Simulation summary

Calculations on ilmenite-type MnNiO₃ with r²SCAN+U yield a thermal expansion coefficient along the a axis at room temperature of 6.1 ppm/K, an αb (300 K) of 6.1 ppm/K and an αc(300 K) of 8.9 ppm/K.